Simulation summary

Li2BaSiSe4 (I-42m) by HSE06 -> theoretical band-gap energy 2.84 eV; vs experiment: band gap 2.47 eV (tetragonal)
Li₂ThN₂ (P3̄m1) by HSE06 -> theoretical band-gap energy 3.27 eV
KRh₂As₂ (I4/mmm) by r2SCAN+rVV10 -> theoretical band-gap energy 0.00 eV
defect chalcopyrite HgAl2Se4 (I-4) by DD-RSH-CAM with spin-orbit coupling -> theoretical band-gap energy 2.79 eV
ScAg₂Al (Fm3̄m) by PBE -> theoretical band-gap energy 0.00 eV
In2ThBr6 (C2/c) by r2SCAN+rVV10 -> theoretical band-gap energy 2.91 eV
rock-salt LaN by HSE06 -> theoretical band-gap energy 0.73 eV
Tl₂Cd₃Br₈ (R3̄m) by HSE06 -> theoretical band-gap energy 3.90 eV
Ti3AlC2 (P63/mmc) by r2SCAN -> theoretical band-gap energy 0.00 eV; vs experiment: band gap 0 eV (MAX phase, a metal, no gap)
B4AsP3 (P-43m) by HSE06 -> theoretical band-gap energy 1.89 eV
Cs₂CaH₂F₂ (I4/mmm) by HSE06 -> theoretical band-gap energy 5.26 eV
Cd₃SiO₅ (P4/nmm) by HSE06 -> theoretical band-gap energy 2.54 eV